DFT results

CaVO3Cl (space group Pnma) by r²SCAN → calculated bandgap 3.04 eV
Cs₃Ir₂Br₉ (space group P6₃/mmc) by r²SCAN → calculated bandgap 1.80 eV
wurtzite CdS (space group P63mc) by HSE06 → calculated bandgap 2.20 eV [experiment: band gap 2.42 eV (wurtzite, at Γ)]
β-scandium oxyhydroxide by optB86b-vdW → theoretical density 3.42 g/cm^3, decomposition energy (negative if stable) 9 meV atom⁻¹ [experiment: ScO(OH) (orthorhombic, Cmcm): density 3020 kg/m³]
Ir₃In₂S₂ (space group R3̄m) by r²SCAN → theoretical density 11.44 g/cm^3, decomposition energy (negative if stable) 3 meV atom⁻¹, cohesion energy 4.99 eV atom⁻¹, D(E_F) 0.55 per eV per atom
aluminum tantalate (space group Pbcn) by r²SCAN → formation energy from the elements -3.21 eV atom⁻¹
Hf₃SnC (space group Pm3̄m), wavelength: 633, thickness: 10 by PBEsol, for the best-conducting or the mean polarisation (remark: above a zero of ε1 at 1.35 eV that is too damped to count) → energy ħω_pl of the lowest plasma resonance (highest-conductivity or mean polarisation) 17.95 eV
ordered SrPbBr₀.₅Cl₃.₅ (space group Pm) by r2SCAN+rVV10 → total magnetic moment per atom 0.00 μB per atom